{"formula": "CaTiO3 in the perovskite structure with 6 Nd and 6 Al substituting for Ca and Ti, respectively, per 8 f.u.", "case": "one SQS cell, zero stress, Pm symmetry", "xc": "r2SCAN+rVV10", "remark": "not checked against measurements", "average Ca–ligand bond length [angstrom]": 2.563, "shortest Ca bond length [angstrom]": 2.367, "Ca-site ECoN": 9.3, "max. Ca displacement from ideal site [angstrom]": 0.18, "average Nd–ligand bond length [angstrom]": 2.553, "shortest Nd bond length [angstrom]": 2.356}